a Ge vacancy near the interface of SiO2 on Si0.5Ge0.5(001) strained to Si (6.4 Å into the Si0.5Ge0.5 from interface 1, at a site bonded to 2 Ge + 2 Si) was studied in hybrid DFT (HSE06) (remark: one site in one model; one charge is only metastable; a nearby site is lower; a lower state of another sort isn't counted; this method missed its lab check), where its vertical charge transition level above the Si₀.₅Ge₀.₅ VBM (charge +1 → 0) equals -0.15 eV, its structural relaxation energy after vertical charging, q = +1 to q = 0 equals 0.22 eV and its mass-weighted atomic displacement on charge capture or emission, ΔQ (+1/0) equals 8.5 amu^½ Å.